Simulation summary

H-covered Si(001)-2×1, strained by −1.5% in its plane, reaction PH3(g) + H* → PH2* + H2(g) (exchange with a surface group; the two bonds swap partners) at a surface Si atom, 2.29 nm² cell
functional: ωB97M-V//r²SCAN+rVV10 with a CCSD(T) cluster correction
remark: not checked against measurements
activation barrier (from the adsorbed state): 2.55 eV
transition-state energy (relative to the separated reactants): 2.29 eV
reverse barrier (from the adsorbed products): 2.58 eV
overall barrier (largest rise from any state to a later one, desorption included): 2.55 eV

methylated amorphous SiO2 (a model of SiOCH), with 2.8 Si-CH3 and 1.4 OH per nm², carrying the product of O-H* + Ru(C6H6)(chd) → O-Ru(C6H6)(chd·H)*, reaction Ru(C6H6)(chd·H)* + H2 → Ru(chd·H)(H2)* + C6H6 (with further changes of bonds), 1.45 nm² cell
functional: ωB97M-V//r²SCAN+rVV10
remark: not checked against measurements; a lower path may exist; one patch of a glass that a learned potential made; the slab may have a lower form
activation barrier (from the adsorbed state): 1.24 eV
transition-state energy (relative to the separated reactants): 1.15 eV

Ge(001)-(2×1)-H surface, reaction H* + H* → H2(g) (recombinative desorption) at the two atoms of one dimer (Ge-H and Si-H), 2.56 nm² cell
functional: RPBE//r²SCAN+rVV10
remark: r2SCAN+rVV10 missed its lab check on barriers; a higher saddle may lie on the way; other bonds change too; the surface rearranged as it relaxed
activation barrier: 2.00 eV
reverse barrier (from the adsorbed products): 0.74 eV